Simulation summary

Compound  Symmetry  Method  Result
SnCSi₆  R3m  SevenNet-l3i5 (machine-learned potential)  volume per atom 19.2 Å3/atom
NbRuB  P6̄2m  GGA-PBE  DOS near EF (about ±0.4 eV) 0.572 states/eV per atom